DFT results

- H₂_ads → 2 H_ads on Ru(101̄5) (C₂H₅ precoverage = 5.9 nm⁻²), supercell area of 1.35 nm²: harmonic transition-state theory on r2SCAN+rVV10//rev-vdW-DF2 (remark: the same calculation in rev-vdW-DF2 missed its lab check on clean surfaces' barriers; the barrier may be too high, as the path starts above the reactants' lowest state; counts from the reactant's rearranged layer; the top may be too high, as its layer is in a higher form than the reactant's; the search may have missed a lower arrangement of the layer) log10(reaction probability per collision from the gas) at 300 °C, site blocking by the layer ignored -3.2
- N₂H₄* → NH₂NH* + H* on Mo(110) already carrying 3.6 × 10¹⁴ Br adatoms/cm², supercell area of 1.12 nm²: harmonic transition-state theory on optB88-vdW//rev-vdW-DF2 (remark: the same calculation in rev-vdW-DF2 missed its lab check on clean surfaces' barriers; any barrier to entering the layer is left out) log10(reaction probability per collision from the gas) at 300 °C, site blocking by the layer ignored 0.0